the reaction SiH(CH3)3* → Si(CH3)3* + H* on Mo(110) precovered with 2.9 (CH3)3CN per nm², 1.75 nm² cell by harmonic transition-state theory on optB88-vdW//rev-vdW-DF2 (remark: the same calculation in rev-vdW-DF2 missed its lab check on clean surfaces' barriers; any barrier to entering the layer is left out; the saddle is mainly another motion than the bond's breaking; may be too fast, as any rise to the separated fragments isn't counted) => log10(reaction probability per collision from the gas) at 300 °C, site blocking by the layer ignored -6.3
wurtzite GaN, complex of an Al substitutional on Ga and a Fe substitutional on Ga, net spin moment: 5 μB for charge 0, 4 μB for charge -1 by HSE06 hybrid DFT (remark: such values missed their lab check) => lattice relaxation energy in charge state 0, starting from the relaxed structure of charge state -1 0.56 eV, electron–phonon coupling strength (Huang–Rhys factor) in charge state 0, from the geometry of charge state -1 7.8, 1D effective phonon energy ħΩ, charge 0, 0/-1 CCD 67 meV, lattice relaxation energy in charge state -1, starting from the relaxed structure of charge state 0 0.54 eV, electron–phonon coupling strength (Huang–Rhys factor) in charge state -1, from the geometry of charge state 0 7.9, 1D effective phonon energy ħΩ, charge -1, 0/-1 CCD 63 meV
isolated Pt atom on a WS2 monolayer under 1.5% in-plane biaxial tensile strain by HSE06//r2SCAN+rVV10 (remark: the same calculation in r2SCAN+rVV10 missed its lab check on barriers) => ΔE_hop, easy direction 0.543 eV
CdTe in F-43m, hydrostatic tensile loading by r2SCAN meta-GGA (remark: on a k-mesh that may miss the band edges) => calculated band-gap energy at a mean linear strain of 10% 0.32 eV